## Sn2TiWS8 (space group C2/m), neutral S-site vacancy (V_S) (next to 2 Sn and 1 Ti), 24 atoms per supercell
r2SCAN+SOC results
DOS within ~0.4 eV of E_F: 0.321 states/eV per atom

## GaCo3Mg2 (space group R-3m)
hybrid DFT (HSE06) results
DOS within ~0.4 eV of E_F: 0.270 states/eV per atom
DOS spin polarization near E_F: 0.87 %
largest local magnetic moment (spin contribution): 1.987 μB